First-principles data

lead copper nickel fluoride (PbCuNiF6) in C2/c by r²SCAN+U → largest spin magnetic moment in an atom-centered sphere 1.75 μB
magnesium indium vanadium sulfide (Mg2In3VS8) in R-3m by DFT (r2SCAN) → largest spin magnetic moment in an atom-centered sphere 1.76 μB
magnesium iron ruthenium phosphide (MgFe3Ru3P4) in P-6m2 by DFT (r2SCAN) → largest spin magnetic moment in an atom-centered sphere 2.45 μB
cesium nickel thorium selenide (CsNiThSe3) in P-1 by r²SCAN+rVV10 → largest spin magnetic moment in an atom-centered sphere 0.90 μB